DFT results

HSE06 hybrid DFT predicts that Ca6EuO(PO4)4 (R-3m) has a calculated band-gap energy of 3.90 eV.
HSE06 hybrid DFT predicts that Sc2Rb3F9 (R-3c) has a calculated band-gap energy of 9.13 eV.
HSE06 hybrid DFT gives Li3NbO4 (Pmn21) a calculated band-gap energy of 6.95 eV.
r2SCAN meta-GGA gives Pt2NiTa (I4/mmm) a calculated band-gap energy of 0.00 eV.
HSE06 hybrid DFT predicts that Nb7Te6 (P-1) has a calculated band-gap energy of 0.00 eV.
HSE06 hybrid DFT gives Ce6CO5 (C2/m) a calculated band-gap energy of 0.00 eV.
HSE06 hybrid DFT predicts that LiCa2CoH6 (Fm-3m) has a calculated band-gap energy of 2.07 eV.
HSE06 hybrid DFT predicts that RhNiCaO4 (C2/c) has a calculated band-gap energy of 1.03 eV.
HSE06 hybrid DFT gives AgGdSrS3 (C2/m) a calculated band-gap energy of 1.78 eV.
HSE06 hybrid DFT gives HfCs2SeS2 (Cmcm) a calculated band-gap energy of 2.79 eV.
r2SCAN meta-GGA predicts that Zn4Ag3Pt2 (C2/m) has a calculated band-gap energy of 0.00 eV.
HSE06 hybrid DFT predicts that Rh2Cs3H9 (P63/mmc) has a calculated band-gap energy of 3.61 eV.
HSE06 hybrid DFT gives KRhHCl6 (P1) a calculated band-gap energy of 1.25 eV.
r2SCAN meta-GGA predicts that La5CoAg (C2/c) has a calculated band-gap energy of 0.00 eV.
HSE06 hybrid DFT gives β-osmium tetraphosphide a calculated band-gap energy of 1.99 eV. Experiment gives it a band gap of 0.6 eV (h, triclinic, powder, 450 to 500 K, thermal gap, twice the resistivity activation energy, resistivity vs temperature).
HSE06 hybrid DFT gives NbCs6P4 (P63mc) a calculated band-gap energy of 0.21 eV.
HSE06 hybrid DFT predicts that Rb3BiPa2O9 (P-3m1) has a calculated band-gap energy of 3.12 eV.
HSE06 hybrid DFT predicts that C14H13N3O7 (P-1) has a calculated band-gap energy of 2.99 eV.
r2SCAN meta-GGA predicts that Mn4WTa (P-3m1) has a calculated band-gap energy of 0.00 eV.
HSE06 hybrid DFT predicts that RbVO8P2 (P21/c) has a calculated band-gap energy of 3.49 eV.
HSE06 hybrid DFT gives Cr4Mn3CeO12 (Im-3) a calculated band-gap energy of 2.30 eV.
r2SCAN+rVV10 gives PuHgTl2S4 (P2/m) a calculated band-gap energy of 0.30 eV.
r2SCAN meta-GGA predicts that AuMgBa2 (P4/mmm) has a calculated band-gap energy of 0.00 eV.
HSE06 hybrid DFT predicts that PdNi4Fe (C2/m) has a calculated band-gap energy of 0.00 eV.
HSE06 hybrid DFT predicts that Th6NiCl15 (Im-3m) has a calculated band-gap energy of 0.34 eV.
r2SCAN meta-GGA predicts that Pt4SiB (C2/m) has a calculated band-gap energy of 0.00 eV.
HSE06 hybrid DFT predicts that CuC3N3H4Cl (P-1) has a calculated band-gap energy of 3.78 eV.
r2SCAN meta-GGA gives BiMg2S (R-3m) a calculated band-gap energy of 0.00 eV.
HSE06 hybrid DFT predicts that BSF (P21/m) has a calculated band-gap energy of 4.08 eV.
HSE06 hybrid DFT predicts that Mo5O12F3 (P1) has a calculated band-gap energy of 0.24 eV.
HSE06 hybrid DFT predicts that Mg3BiN (Pm-3m) has a calculated band-gap energy of 1.26 eV.
HSE06 hybrid DFT predicts that Fe4Co3Ir (P4/mmm) has a calculated band-gap energy of 0.00 eV.